{"formula": "BN", "sg": "F-43m", "case": "interstitial C, charge +1, 1 unpaired electron, no free-carrier scattering, 1e20 defects/cm³", "xc": "HSE06 (partly with r2SCAN force constants) + T-matrix and Boltzmann transport", "remark": "the same calculation in r2SCAN missed its lab check on dopants that give free carriers; the defect's scattering is probably a little low; leaves out scattering by the defect's spin or reorientation; from a small supercell, whose images affect the defect strongly", "κph at 300 K for a 20 nm phonon-boundary scattering length [W/mK]": 55.2, "κph at 300 K for a 100 nm phonon-boundary scattering length [W/mK]": 129, "κph at 300 K for a 1000 nm phonon-boundary scattering length [W/mK]": 236}
{"formula": "free-standing HfO2 slab (parent phase: non-polar orthorhombic Pbcn, orientation: (111), cation layers: 5)", "case": "hkl for a 4.9 × 5.7 × 5.2 Å cell, ε_biax = +1.5%, bare", "xc": "r2SCAN+rVV10", "remark": "not checked against measurements", "mean QTAIM charge of the cations in cation plane 1 from the surface (top and bottom averaged) [e]": 2.61, "mean QTAIM charge of the cations in cation plane 2 from the surface (top and bottom averaged) [e]": 2.67, "mean QTAIM charge of the cations in cation plane 3 from the surface (top and bottom averaged) [e]": 2.67}
{"formula": "the fifth transition state in the aqueous cleavage of the Hf-O bond of Hf(OH)3-OZr(OH)3 (a cluster model of doped or mixed HfO2) by H3PO4", "case": "3 further explicit waters, etchant at 1 mol/L, a path on which the metal first binds the new group; at this point: Hf-O breaks", "xc": "B3LYP-D4/C-PCM", "d(Hf–O) for the bond to the leaving group [Å]": 3.024, "magnitude of the imaginary frequency ν‡ [1/cm]": 78}
{"formula": "fragmentation of surface-bound Al(iPr-amd)(C2H5) into Al(C2H5) and iPr-amd adsorbates on the (110) face of NiAl (Al/Ni-terminated)", "case": "iPr-amd: N,N'-diisopropylacetamidinate", "xc": "rev-vdW-DF2", "remark": "this method missed its lab check", "intrinsic activation energy of the surface step, from the adsorbed reactant [eV]": 1.06}
{"formula": "otherwise H-saturated Si(110)", "case": "reaction SiH4(g) → SiH3* + H* (dissociative adsorption) at two bonded surface atoms (bare Ge and bare Ge), 1.25 nm² surface cell", "xc": "RPBE//r2SCAN+rVV10", "remark": "r2SCAN+rVV10 missed its lab check on barriers", "surface reaction barrier from the adsorbed reactant, E_act [eV]": 0.77, "TS energy vs. separated reactants [eV]": 0.96, "reverse barrier [eV]": 1.89, "effective energy barrier (largest climb from any state to any later state on the path) [eV]": 0.96}
{"formula": "amorphous In-Ga-Zn oxide (In:Ga:Zn = 2:3:1)", "case": "Ga atom (with a share of the trapped electrons; neighbours O at 1.84, 1.87 and 2.29 Å; nearest metal Ga at 2.48 Å; 1.45 Å from the defect) at an O vacancy (charge 0; the missing O was bonded to 1 In and 2 Ga; nearest metals Ga at 1.4 Å, Ga at 1.7 Å, In at 2.3 Å, Ga at 3.5 Å and Zn at 3.6 Å)", "xc": "LAK ΔSCF on r2SCAN geometries", "remark": "not checked against measurements; a learned potential made the glass", "Ga 2p BE shift vs. mean Ga BE of the defect-free film [eV]": -0.05}
{"formula": "surface step NbCl5* + SiH3* → NbCl4* + SiH3Cl* on the silicon-terminated (10-12) face of NbSi2", "xc": "rev-vdW-DF2", "remark": "this method missed its lab check; only an estimate, as no saddle converged; further bonds break past the saddle", "transition-state energy relative to the separately adsorbed reactants [eV]": 1.55}
{"formula": "first activated complex formed when an aqueous HF2⁻ ion breaks the tin–oxygen bond of the SnO2 model compound Sn(OH)3-OSn(OH)3", "case": "no further explicit waters, etchant at 1 mol/L, a path on which the metal first binds the new group; at this point: Sn-F forms and H transfer", "xc": "ωB97M-V/SMD//B3LYP-D4", "Wiberg bond order (WBO) of the tin–oxygen bond to the leaving group": 0.67, "IAO partial charge of the central Sn [e]": 1.99, "partial charge on the leaving oxygen from intrinsic atomic orbital analysis [e]": -1.03, "Wiberg index of the developing Sn···F bond": 0.05}
{"formula": "an extra Mo atom in hydrogenated amorphous silicon carbide (SiC:H) with 42% H", "case": "charge 0, mean over cells", "xc": "PBEsol on r2SCAN geometries", "remark": "not checked against measurements; the glass is a bond-switching model; a saddle is unconfirmed; a lower path may be missing", "barrier for 10 Å migration out of its deepest site [eV]": 3.89}
{"formula": "substitutional F on the O site in amorphous In-Ga-O (In:Ga = 1:1)", "case": "at an O position whose bonds measured 1.82 and 2.01 Å to Ga and 2.16 and 2.20 Å to In before the defect was created", "xc": "DD-PBE0", "remark": "a learned potential made the glass; not checked against measurements; one site in one model", "reaction energy ΔE for V_O (charge 0) + ½F2 → filled site (charge +1) with EF at the conduction band minimum (negative if favourable) [eV]": -3.83, "reaction energy ΔE for V_O (charge +2) + ½F2 → filled site (charge +1) with EF at the conduction band minimum (negative if favourable) [eV]": -4.03}
{"formula": "clean TiN(100)", "case": "reaction AlMe2(OiPr) → AlMe(OiPr)* + Me* (AlMe2(OiPr) = isopropoxodimethylaluminium), surface cell area 1.16 nm², p = 10 Pa", "xc": "transition-state theory on rev-vdW-DF2//r2SCAN+rVV10", "remark": "this method missed its lab check on sticking probabilities; with estimated vibrations", "lg(k/s⁻¹) for the reaction starting from the adsorbed state, 250 °C": -6.1}
{"formula": "single Co adatom on Ta(110) covered by one pseudomorphic Ru layer", "xc": "transition-state theory on RPBE", "remark": "not checked against measurements; it's partly embedded in the top layer; functionals disagree on its spin; the clean slab's structure differs between functionals; the added element's arrangement is assumed; the prefactor is assumed, and may be tenfold off", "surface-diffusion hop rate per path, lowest-barrier direction, 25 °C [s⁻¹]": 12000, "surface-diffusion hop rate per path, lowest-barrier direction, 100 °C [s⁻¹]": 860000, "surface-diffusion hop rate per path, lowest-barrier direction, 250 °C [s⁻¹]": 1.2e+08, "surface-diffusion hop rate per path, lowest-barrier direction, 400 °C [s⁻¹]": 2e+09}
{"formula": "amorphous In-Ga-Zn oxide (In:Ga:Zn = 5:1:6)", "case": "O atom (bonded to 1 In and 3 Zn; 3.16 Å from the defect) at interstitial H (charge -1; as H on metal; nearest metals Zn at 1.6 Å, In at 2.0 Å, Zn at 3.0 Å, Ga at 3.1 Å and Zn at 3.2 Å)", "xc": "LAK on r2SCAN geometries", "remark": "such values missed their lab check; a learned potential made the glass; usually not the lowest form at this charge", "NQCC C_Q for ¹⁷O [MHz]": 2.11}
{"formula": "C in place of one Al atom 4.9 Å below the Al/Sc-terminated Al3Sc(111) surface", "case": "C relaxes off the site", "xc": "rev-vdW-DF2", "height h of C above the top atoms of the bare surface [Å]": -3.63, "Δr(C) relative to the lattice site [Å]": 2.19, "distance from the carbon atom to its nearest aluminum neighbor [Å]": 1.99, "distance from the carbon atom to its nearest scandium neighbor [Å]": 2.13, "AIM atomic charge q_C [e]": -2.61, "largest shift in a host atom's position [Å]": 0.19}
{"formula": "Ge", "case": "Mg_Ge center, chemical potentials referenced to the elemental phases", "xc": "r2SCAN with HSE06 band edges", "remark": "an unsure finite-size correction; not checked against measurements", "formation energy with the Fermi level at midgap [eV]": 1.27, "lowest-formation-energy charge state at midgap [e]": -2}
{"formula": "an extra Sb atom in hydrogenated amorphous silicon carbonitride (SiCN:H) with 39% H", "case": "charge -1, Fermi level at mid-gap, mean over cells' lowest sites", "xc": "r2SCAN", "remark": "not checked against measurements; the glass is a bond-switching model", "formation energy in the Sb-rich limit (bulk Sb reference) [eV]": 1.53, "solution energy relative to a free Sb atom [eV]": -1.01}
{"formula": "reaction TiOI2(g) → TiOI(g) + I(g)", "xc": "r2SCAN-D4//ωB97X-D3(BJ)", "remark": "not checked against measurements", "bond dissociation energy D_0 [eV]": 3.24}
{"formula": "amorphous InGaZnO4 of low density (5.53 g/cm³)", "case": "O atom (bonded to 1 In and 2 Ga; 3.75 Å from the defect) at an O vacancy (charge +2; the missing O was bonded to 2 In, 1 Ga and 1 Zn; nearest metals Ga at 2.0 Å, Zn at 2.0 Å, In at 2.2 Å, In at 2.7 Å and In at 2.8 Å)", "xc": "LAK on r2SCAN geometries", "remark": "such values missed their lab check; a learned potential made the glass", "NQCC C_Q for ¹⁷O [MHz]": 4.21}
{"formula": "the reaction Ru(cod)(CO)3(g) + 22 O3(g) → Ru(s) + 8 CO2(g) + 3 CO(g) + 22 O2(g) + 6 H2O(g)", "case": "cod: 1,5-cyclooctadiene", "xc": "RPBE//rev-vdW-DF2", "remark": "this method missed its lab check, putting depositions too far uphill", "electronic reaction energy ΔEr [eV]": -75.64, "reaction free energy ΔG(T = 200 °C, pi = 1 bar for each gas) [eV]": -86.74, "reaction free energy ΔG(T = 300 °C, pi = 1 bar for each gas) [eV]": -89.09, "reaction free energy ΔG(T = 400 °C, pi = 1 bar for each gas) [eV]": -91.38}
{"formula": "sinoite (Si2N2O)", "case": "V_O-Al_Si complex, charge 0, spin 1/2, about C1 symmetry, nucleus: Si with 1 O at 1.62 Å and 3 N at 1.72 to 1.74 Å, 3.02 Å from the atom with the most spin", "xc": "HSE06", "remark": "this charge is never the stable one; the isotropic part lacks core polarization", "Si-29 contact hyperfine constant [MHz]": -11.9, "silicon-29 dipolar hyperfine coupling constant (A∥ − A_iso)/2 [MHz]": -1.33}
{"formula": "CH3C(O)2CHC(CH2)O* + O* → CH3C(O)2CHC(CH)O* + OH* on Mo(110)", "xc": "rev-vdW-DF2", "C-H bond length in the transition state (breaking bond) [Å]": 1.61, "H-O separation at the saddle point for the nascent bond [Å]": 1.13, "ν‡ (magnitude of the imaginary frequency, fixed slab) [1/cm]": 930, "net Bader charge of the adsorbate at the transition state [e]": -3.26, "zero-point energy correction to the forward activation energy [eV]": -0.13}
{"formula": "solid Zr2(C8H14NO2)2(OiPr)6 (C8H14NO2 has SMILES COCCN=C(C)C=C(C)[O-])", "case": "molecular solid, P-1, 1 f.u. per primitive cell", "xc": "rev-vdW-DF2", "mean bond length ⟨d(Zr–O)⟩ [Å]": 2.096, "mean bond length ⟨d(Zr–N)⟩ [Å]": 2.328, "mean bridged Zr-Zr distance [Å]": 3.603, "smallest intermolecular C–H separation [Å]": 2.70, "smallest intermolecular H–H separation [Å]": 2.22, "smallest intermolecular O–H separation [Å]": 2.61}
{"formula": "a-In–Ga–Zn–O with cation ratio In:Ga:Zn = 1:1:4", "case": "O atom (bonded to 2 In, 1 Ga and 1 Zn; 2.78 Å from the defect) at an O vacancy holding one H (charge +1; as H on metal; the missing O was bonded to 1 Ga and 3 Zn; nearest metals Ga at 1.7 Å, Zn at 1.9 Å, Zn at 2.5 Å, Zn at 2.6 Å and Zn at 3.2 Å)", "xc": "HSE06 on r2SCAN geometries", "remark": "such values missed their lab check; a learned potential made the glass; includes a lasting rearrangement of the glass", "NQCC C_Q for ¹⁷O [MHz]": -1.89}
{"formula": "tetragonal intermetallic CuAl2", "sg": "I4/mcm, no. 140", "case": "free-standing (100) nanofilm (thickness 2.9 nm), 29-atomic-layer slab with two Al-terminated surfaces, each cleaved 1.09 Å above the underlying Al layer", "xc": "RPBE on rescaled r2SCAN geometries", "density of states at the Fermi level [states/(eV atom)]": 0.360}